Calculated properties

At the DFT (PBEsol) level, CaBiO₂Cl [No. 63] shows a formation energy of -2.1 eV atom⁻¹.
At the hybrid DFT (HSE06) level, YScSi [I4/mmm] (remark: doubtful: it includes the strain energy of another functional's geometry) shows a formation energy of -0.8 eV atom⁻¹.
At the OFR2 level, Ta2MoPd [Fm-3m] shows a formation energy of -0.1 eV atom⁻¹.
At the DFT (r2SCAN) level, Ge₂SSe [No. 166] shows a formation energy of -0.1 eV atom⁻¹.
At the vdW-DF-C09 level, SiTe [Cmc21] (remark: doubtful: it includes the strain energy of another functional's geometry) shows a formation energy of 0.0 eV atom⁻¹.
At the WC level, Pb₄Cd₂Se₅Te [No. 164] shows a formation energy of -0.5 eV atom⁻¹.
According to vdW-DF2, Rb₂YScSe₄ [No. 10] has a formation energy of -1.8 eV atom⁻¹.
At the DFT (r2SCAN) level, RbMgCsF₄ [No. 107] shows a formation energy of -3.3 eV atom⁻¹.